First-principles data

1. rhombohedral ordered CdS0.5Se0.5 (space group R-3m, rhombohedral): DFT-r2SCAN mass density 6.433 g/cm3, average nearest-neighbour interatomic distance 2.772 Å, cell parameter a 3.943 Å, unit-cell edge length c 19.32 Å, average distance from the Cd site to its 6 nearest neighbors 2.789 Å